DFT results

[PBEsol] intermetallic CoAuAgSn₂ (P3m1, no. 156), (112̄0) facet, 8.7 Å film: density of states within about 0.2 eV of the Fermi energy = 0.577 states/eV per atom, DOS spin polarization near EF = -1.29 %, maximum local spin moment = 0.224 μB
[r2SCAN+rVV10] intermetallic Ru₄Ni (Immm, no. 71), (1 1 0) facet, 8.6 Å film: density of states within about 0.2 eV of the Fermi energy = 1.331 states/eV per atom
[SCAN+rVV10] erbium osmium silicide ErOs₂Si₂ (I4/mmm, no. 139), (1 0 0) facet, 4.1 Å film (remark: doubtful): density of states within about 0.2 eV of the Fermi energy = 0.702 states/eV per atom
[PBEsol] Nb₄B₂SnGe (P6̄m2, no. 187), (112̄0) facet, 4.9 Å film (remark: doubtful): density of states within about 0.2 eV of the Fermi energy = 0.683 states/eV per atom
[PBEsol] MgRh4Zn3 (R-3m), (11-20) surface, 10.6 Å film: density of states within about 0.2 eV of the Fermi energy = 0.952 states/eV per atom
[optB86b-vdW] intermetallic SrZrPt₂ (P4/mmm, no. 123), (1 1 0) facet, 12.0 Å film: density of states within about 0.2 eV of the Fermi energy = 0.647 states/eV per atom
[HSEsol+SOC] VAu (P21/m), (010) surface, 8.2 Å film: density of states within about 0.2 eV of the Fermi energy = 0.457 states/eV per atom
[PBEsol] Mo₂Si₃Ge (Amm2, no. 38), (0 1 0) facet, 6.8 Å film: density of states within about 0.2 eV of the Fermi energy = 0.700 states/eV per atom